Calculated properties

Within PBE+D3(BJ), MgB2Br8 [P-3m1, No. 164] (external pressure of 8 GPa) is found to have a density of 4.921 g/cm³, a mean distance to the nearest neighbour of 2.034 Å, a shortest distance from Br to its first shell of neighbours of 1.929 Å, a longest distance from Br to its first shell of neighbours of 2.019 Å and a change in volume of -30.55 %.
Within rev-vdW-DF2, GeBi2Sb2Te7 [P3m1] (-3% biaxial strain in the (0001) plane) is found to have an energy relative to the unstrained cell of 13.15 meV/atom, a mean in-plane stress, positive in tension of -2.211 GPa and a hole mass (harmonic mean over directions) of 0.091 m_e.
Within PBE+U, NaTl2CrF6 [Fm-3m] is found to have a lattice constant a of 8.610 Å.
ZrVSiGe [Pm] was studied in PET-MAD-S 1.6 (machine-learned potential), where its formation energy equals -0.51 eV/atom.